1. Cu5GaGe5BO18 (No. 1): r2SCAN+U largest atomic moment 0.70 μB, magnetisation 0.00 T, lead of parallel spins over the best other order -24 meV per magnetic atom
2. Ca8Mo7O28(AsO4) (P-4): r2SCAN+U formation energy -2.6 eV/atom
3. tetragonal GaS$_{2}$Sn$_{3}$Te$_{2}$Zr$_{4}$(001) surface (P$\bar{4}$2m), slab: large: r²SCAN adsorption energy of F by r2SCAN -0.80 eV
4. orthorhombic O$_{5}$Sr$_{2}$Zn$_{3}$(011) surface (Immm): r²SCAN surface energy 1.0 J/m2
5. Sc6Ir2O (P21/c), (010) surface: r²SCAN surface energy 1.3 J/m2
6. cubic Os$_{3}$Th$_{4}$ (I$\bar{4}$3d): r²SCAN density 14.37 g/cm³, energy above competing phases 52 meV/atom, cohesive energy 7.18 eV/atom, states at Fermi level 0.21 per eV per atom
7. monoclinic AlO$_{4}$Re (C2/m): r²SCAN volume 10 Å³/atom
8. cubic Co$_{2}$GeZr (Fm$\bar{3}$m): r²SCAN volume 14 Å³/atom